First-principles data

Formula & Case & Theory & Remark & Enthalpy of mixing from the two-dimensional end members Mo₃SeS₅ and W₃SeS₅ of the same structure type [meV atom⁻¹] \\
\hline
MoW₂SeS₅ & two-dimensional (2D) nanosheet & HSE06 hybrid DFT & doubtful: it includes the strain energy of another functional's geometry & -2.096 \\